DFT results

* Cu2HgSiSe4 in I-42m, -4.5% equibiaxial strain in (001), other strain components zero: HISS+SOC calculated bandgap 1.88 eV
* MgCdZn2Te3S in Cm: GW (G0W0@r2SCAN) calculated bandgap 2.21 eV